r2SCAN+D3(BJ) gives RuNbO<sub>4</sub> in #113 a DOS within ~0.4 eV of E<sub>F</sub> of 0.350 states/eV per atom.